[an independent-particle absorption spectrum (r2SCAN, shifted to HSE06's gap)] orthorhombic K₂Ba₅Sb₃As (Cmcm): calculated height of the onset of absorption above the band gap = 0.18 eV
[r2SCAN+rVV10] YC (C2/m): bulk modulus = 68 GPa
[r2SCAN] orthorhombic CoFe₂N₃ (Imm2): largest atomic moment = 2.90 μB, magnetisation = 0.00 T, size of the spin polarisation at Fermi level = 0.00 %
[r2SCAN+rVV10] monoclinic RuSiSe (P2₁/c): bulk modulus = 157 GPa
[r2SCAN] tetragonal BaCd₃Sn₄P₈ (P4̄): electrons' distance to the next band at their edge = 0.97 eV, holes' least distance to the next band, among the states near their edge = 0.00 eV, hole mass in the lightest direction = 3.24 mₑ, hole mass in the heaviest direction = 8.57 mₑ, distance from the holes' edge to the other spin's = 0.00 eV, holes' distance to the next band at their edge = 0.44 eV
[r2SCAN] TiW3Re2 (P-3m1): energy of formation = -0.2 eV per atom
[r2SCAN+rVV10] KNaGa2BiSb7 (Pmn21): shear modulus = 17 GPa, Young's modulus = 41 GPa
[r2SCAN] half-Heusler ZrRhSb: bulk modulus = 149 GPa